According to HSE06 + transition-state theory with r2SCAN prefactors, V_O defect in amorphous InGaZnO4 generated with a cooling rate of 3 K/ps (remark: a learned potential made the glass; not checked against measurements) has a sample-to-sample spread (σ) of the diffusion activation energy E_a, q = +2, over 100–400 °C of 0.28 eV.